Computed values

When the etch step (*O)SiF3 + Cl2(g) → *OCl + SiClF3(g) (Cl2 breaking the last Si-O back bond; once the site has reacted with 3 HF) on bare α-quartz SiO₂(0001) reconstructed into surface Si–O–Si bridges (periodic slab with a lateral area of 1.44 nm²) is calculated with r2SCAN+rVV10 (remark: this method missed its lab check on barriers; a lower path may exist), the activation barrier relative to the adsorbed reactants is 2.74 eV, the barrier height relative to the separated reactants is 2.51 eV, the ΔE‡_rev (adsorbed products → TS) is 1.41 eV and the overall energy barrier (largest increase from any state to a subsequent one, including desorption) is 2.74 eV. When the etch step (*Ge)GeCl3 + Cl(g) → *Ge• + GeCl4(g) (Cl• breaking the last Ge-Ge back bond; once the site has reacted with 2 HCl) on Ge(111) capped by a monolayer of H, one on each topmost Ge (lateral cell area of 1.25 nm²) is calculated with rev-vdW-DF2//r2SCAN+rVV10 (remark: r2SCAN+rVV10 missed its lab check on barriers; a barrierless path may exist; semilocal DFT tends to lower or remove radicals' barriers), the activation barrier relative to the adsorbed state is 0.14 eV.